First-principles data

[r²SCAN + defect scattering theory] lutetium silicide (LuSi) (Cmcm, #63) (remark: not checked against measurements; this defect holds the excess only above a site fraction of about 1e-10 at 400 °C): residual resistivity per at.% of excess Si (dilute limit, with off-center Si on Lu's site as the compensating defect) = 44.7 μΩ cm